Calculations on Ba2CuSi2O7 [P-42_1m, #113] with DFT-r2SCAN yield a √⟨u²⟩ per Cartesian component for Ba at 0 K of 0.038 angstrom, a √⟨u²⟩ per Cartesian component for Cu at 0 K of 0.044 angstrom, a √⟨u²⟩ per Cartesian component for Si at 0 K of 0.042 angstrom and a √⟨u²⟩ per Cartesian component for O at 0 K of 0.061 angstrom. Calculations on In2CrTiF8 [P-1, #2] (absolute temperature 300 K) with r2SCAN+U+rVV10 yield a percentage ratio of third-order to harmonic forces under classical thermal sampling of 21, a percent 4-phonon contribution to τ⁻¹ of heat-carrying phonons of 22 and a wave-like tunneling share of κ_L in percent of 27. Calculations on TiPt8 [I4/mmm, #139] with PBEsol+SOC yield an a-axis resistivity at 300 K of 18 μΩ-cm and a resistivity ρ_c at T = 300 K of 15 μΩ-cm. With DFT-r2SCAN, we obtain for Ca2NCl (calcium nitride chloride) [R-3m, #166] (absolute temperature 600 K) a median free path ℓ of the phonons that carry heat of 6.2 nm, a median phonon group velocity (heat-carrying modes) of 3.3 km s⁻¹ and a median relaxation time τ of the heat carriers of 1.9 ps. With r2SCAN+rVV10, we obtain for HfGeS3 [Pnma, #62] (absolute temperature 300 K) an a-axis lattice thermal conductivity of 1.1 W/mK, a lattice thermal conductivity along the b axis of 9.5 W/mK and a lattice thermal conductivity along the c axis of 0.78 W/mK. Calculations on Ho3CuSnS7 [P6_3, #173] with DFT-r2SCAN (remark: without LO-TO splitting) yield a highest optical phonon frequency at Γ of 391 cm-1. With DFT-r2SCAN, we obtain for MgHgS2 [I-42d] an elastic constant C11 of 71.2 GPa, an elastic constant C12 of 52.3 GPa, an elastic constant C13 of 52.8 GPa, an elastic constant C33 of 73.9 GPa, an elastic constant C44 of 26.3 GPa and an elastic constant C66 of 26.1 GPa. With r2SCAN+rVV10, we obtain for La3AlS6 [Cmc2_1, #36] (absolute temperature 300 K) a κ_ph of 3.4 W/mK, an isotopically pure κ_ph of 3.4 W/mK, a lattice thermal conductivity κ_L for 100 nm grains of 1.8 W/mK, a lattice thermal diffusivity of 2.3 mm²/s, a constant-volume heat capacity of 1.46 MJ/(m³ K) and an anharmonic phonon linewidth as a percentage of phonon frequency (weighted by heat capacity) of 1.5.